Calculated properties

Cs7Sc15S18 (space group R-3), (0001) surface by r2SCAN+rVV10 → surface energy σ 0.08 J m-2
cerussite (PbCO3) (space group Pnma), (001) surface by r2SCAN → surface energy σ 0.31 J m-2
KHf<sub>2</sub>N<sub>3</sub>(100) surface (space group I4/mmm, tetragonal) by r2SCAN → surface energy σ 1.31 J m-2
RbReO<sub>4</sub>(101) surface (space group I4<sub>1</sub>/a, tetragonal) by r2SCAN → surface energy σ 0.20 J m-2
full-Heusler Fe<sub>2</sub>TiGe(210) surface (space group Fm-3m, cubic), spin polarization neglected by r2SCAN (remark: may be polar) → surface energy σ 3.05 J m-2
CaFeMoSb<sub>2</sub>(PO<sub>4</sub>)<sub>6</sub>(0001) surface (space group R3, rhombohedral) by r2SCAN+U → surface energy σ 0.90 J m-2
KW<sub>3</sub>Te<sub>3</sub>(12-30) surface (space group P6<sub>3</sub>/m, hexagonal) by r2SCAN+rVV10 → surface energy σ 0.33 J m-2
Ba<sub>2</sub>TiGeO<sub>6</sub>(210) surface (space group Pm-3m, cubic) by r2SCAN+rVV10 (remark: may be polar) → surface energy σ 1.43 J m-2
Ti<sub>2</sub>MoSi(111) surface (space group F-43m, cubic) by r2SCAN → surface energy σ 1.85 J m-2
Bi<sub>3</sub>Mn<sub>2</sub>SbSeS<sub>7</sub>(001) surface (space group P2<sub>1</sub>/m, monoclinic), terminated at a different atomic plane by r2SCAN+rVV10 → surface energy σ 0.53 J m-2
Cu2TaNiTe4 (space group Fmm2), (113) surface by r2SCAN+rVV10 → surface energy σ 0.50 J m-2
IrPd8Au3Sn12 (space group P2/m), (010) surface by r2SCAN → surface energy σ 0.97 J m-2
OsSi2P4 (space group Pc), (110) surface by r2SCAN (remark: may be polar) → surface energy σ 1.41 J m-2
Cs<sub>2</sub>GaAlSe<sub>4</sub>(110) surface (space group C2, monoclinic) by r2SCAN → surface energy σ 0.13 J m-2
KVO3 (space group Pbcm), (120) surface by r2SCAN+U+rVV10 → surface energy σ 0.39 J m-2
K<sub>3</sub>Pd<sub>8</sub>Hg(0001) surface (space group R3m, rhombohedral) by r2SCAN+rVV10 → surface energy σ 0.91 J m-2